{"formula": "Cs₂MoOF₅", "sg": "I4mm, no. 107", "case": "-1.2% biaxial strain in the (001) plane", "xc": "HSE06", "lowest zone-center optical phonon frequency (negative if imaginary) [1/cm]": 30.06}
{"formula": "IrRhPt₁₀", "sg": "I4/mmm, no. 139", "case": "+3% biaxial strain in the (001) plane", "xc": "r²SCAN", "lowest zone-center optical phonon frequency (negative if imaginary) [1/cm]": 55.51}
{"formula": "CuAg₃", "sg": "P6̄m2, no. 187", "xc": "PET-OMat-S (machine-learned potential)", "lowest zone-center optical phonon frequency (negative if imaginary) [1/cm]": 46.36}
{"formula": "Rh₄Pt", "sg": "I4/m, no. 87", "case": "on the lattice of Rh4Ni", "xc": "r²SCAN", "lowest zone-center optical phonon frequency (negative if imaginary) [1/cm]": 174.0}
{"formula": "r-BN", "case": "-1.5% uniaxial strain along [11-20]", "xc": "rev-vdW-DF2", "lowest zone-center optical phonon frequency (negative if imaginary) [1/cm]": 738.2}
{"formula": "Cd3S2Se", "sg": "Immm", "case": "at 1.5 GPa", "xc": "PBEsol", "lowest zone-center optical phonon frequency (negative if imaginary) [1/cm]": 57.51}
{"formula": "ZnHgSe2", "sg": "P3m1", "xc": "SevenNet-l3i5+D3(BJ) (machine-learned potential)", "lowest zone-center optical phonon frequency (negative if imaginary) [1/cm]": 18.29}
{"formula": "MoCl3", "sg": "R-3c", "xc": "LDA", "lowest zone-center optical phonon frequency (negative if imaginary) [1/cm]": 117.2}
{"formula": "Rb₂NaInI₄", "sg": "P2/m, no. 10", "xc": "r²SCAN", "lowest zone-center optical phonon frequency (negative if imaginary) [1/cm]": 23.86, "direction-averaged optical dielectric constant": 3.401, "n_∞ (orientational average)": 1.844}
{"formula": "Sc₂RuGa", "sg": "P4/mmm, no. 123", "case": "at 1.5 GPa", "xc": "PET-OMat-S (machine-learned potential)", "lowest zone-center optical phonon frequency (negative if imaginary) [1/cm]": 132.3}
{"formula": "HgPtCl6", "sg": "C2/m", "case": "+1.5% uniaxial strain along [001]", "xc": "rVV10", "lowest zone-center optical phonon frequency (negative if imaginary) [1/cm]": 44.37}
{"formula": "K₂Na₂TiTe₄", "sg": "C222, no. 21", "case": "-1% biaxial strain in the (100) plane", "xc": "PBEsol", "lowest zone-center optical phonon frequency (negative if imaginary) [1/cm]": -26.87}